First-principles data

r²SCAN run on TaPt2 (Immm, orthorhombic), +3.6% [100]/[010] shear strain (remark: without LO-TO splitting) finished: maximum zone-center phonon frequency (no LO-TO splitting) = 172 cm-1
r²SCAN run on ordered AlP0.6As0.4 (Imm2, orthorhombic) finished: distance from arsenic to the furthest atom in its first coordination sphere = 2.452 angstrom
vdW-DF-C09 run on Ru2PtNi (Pmmm, orthorhombic) finished: formation energy per atom = 0.12 eV/atom
PET-OMat-S (machine-learned potential) run on ordered Sn0.25Ge0.75S0.5Se0.5 (R3m, rhombohedral) (remark: without LO-TO splitting) finished: maximum zone-center phonon frequency (no LO-TO splitting) = 260 cm-1
r²SCAN run on Mg3SSeTe (Imm2, orthorhombic) finished: average volume per atom = 27.3 A^3/atom
HSE06 run on RbInAsH (P3m1, trigonal) finished: calculated minimum direct energy gap = 1.437 eV
r²SCAN run on Ti6Mn3TlIn2 (Cmmm) (remark: without LO-TO splitting) finished: maximum zone-center phonon frequency (no LO-TO splitting) = 304 cm-1
r²SCAN run on C49 zirconium disilicide, under biaxial strain of -3% in the (001) plane, other dimensions fixed finished: mean nearest-neighbor separation = 2.537 angstrom, shortest Zr nearest-neighbour distance = 2.669 angstrom, distance from zirconium to the furthest atom in its first coordination sphere = 2.891 angstrom